First-principles data

According to hybrid DFT (HSE06), SrCu2 (space group Fd-3m) (on the lattice of SrPt2) has a density of electronic states g(E) within roughly 0.2 eV on either side of the Fermi level of 0.397 states/eV per atom.